First-principles data

Formula; Space group; Functional; r²SCAN energy gap with spin-orbit interaction [eV]
Ca₁₀(PO₄)₆Se; P-3, no. 147; r²SCAN + spin-orbit coupling; 4.10
CaZnZr2N4; Cmcm; r²SCAN + spin-orbit coupling; 0.86
Li₂Tl₂MgF₆; R-3m, no. 166; r²SCAN + spin-orbit coupling; 4.62
YCl₃; P-31c, no. 163; r²SCAN + spin-orbit coupling; 5.16